Q: What does r2SCAN give for Pd3NiTiHf2As4 (Pm, monoclinic)?
A: The density of states at the Fermi level is 0.091 per eV per atom.

Q: What does r2SCAN give for MnMoLa2Si2C (Cm, monoclinic)?
A: The Vzz(Mo) is -4.12 ×10²¹ V/m², the EFG asymmetry parameter η at the Mo site is 0.84, the Mo quadrupolar coupling magnitude is 2.19 MHz, the maximum molybdenum nuclear quadrupole resonance (NQR) frequency is 0.594 MHz, the Vzz(Mn) is 2.57 ×10²¹ V/m² and the EFG asymmetry parameter η at the Mn site is 0.92.

Task: estimate the r2SCAN+SOC result for ZrGeTe3Se (Cmc21, orthorhombic).
Answer: spin-splitting energy ΔE (VB) 18 meV, spin-splitting parameter α of the valence band 0.42 eV Å, spin-orbit-induced spin splitting in the conduction band 0.00 meV and conduction-band spin-splitting constant α 0.07 eV Å

Task: estimate the r2SCAN+rVV10 result for C20H20AgF6N4Sb (I-4, tetragonal).
Answer: shortest C–H distance 1.08 Å, shortest C–N distance 1.34 Å, shortest Sb–F distance 1.89 Å and shortest Ag–N distance 2.30 Å

Task: estimate the r2SCAN+U+rVV10 result for FeH2C8O8F12 (P-1).
Answer: magnetic moment on the iron atom 3.49 μ_B

Q: What does r2SCAN give for Al3Cu4MgLa2 (P-4m2, tetragonal)?
A: The real part of the relative permittivity at 633 nm is -5.6 and the optical dielectric constant (imaginary part, 633 nm) is 12.

Q: What does r2SCAN shifted to the HSE06 gap give for ScTlSiS4 (P21/m, monoclinic)?
A: The principal refractive index at 589 nm (36° from a) is 2.53, the refractive index nb at 589 nm is 2.54 and the refractive index at 589 nm at 17° to the c axis is 2.63.

Q: What does r2SCAN+U give for ZnMoF6 (R-3)?
A: The me* is 35.00 mₑ.

Q: What does r2SCAN give for CoNbSi (P4/nmm, tetragonal)?
A: The average partial charge on niobium by Bader partitioning is 1.08 e, the average partial charge on cobalt by Bader partitioning is -0.54 e and the average partial charge on silicon by Bader partitioning is -0.54 e.

Task: estimate the r2SCAN result for Pt4Ca5Li4 (I4/m, tetragonal).
Answer: density of states at the Fermi level with spin-orbit coupling 0.41 per eV per atom and cohesive energy with SOC 3.52 eV/atom

Task: estimate the r2SCAN+rVV10 result for VNiAg2Se4 (P-42m, tetragonal).
Answer: ratio of bulk modulus to shear modulus 2.89, speed of sound (longitudinal) 2.85 km/s, vt 1.39 km/s, mean sound velocity vm 1.56 km/s, Debye temperature TD 158 K and κph,min 0.36 W/(m K)

Task: estimate the r2SCAN+SOC result for Ag2N4H12SO4 (P-421c, tetragonal).
Answer: spin-splitting energy ΔE (VB) 0.00 meV and spin-orbit-induced spin splitting in the conduction band 0.00 meV